{"formula": "CuF4Sb", "sg": "R-3m", "xc": "TPSS", "mean electron mass [m_e]": 1.06}